Compound	Space group	Method	Remark	Compression modulus [GPa]
YScMn₂O₆	P3̄m1, trigonal	MACE-MPA-0 (machine-learned potential)	not the ground state	156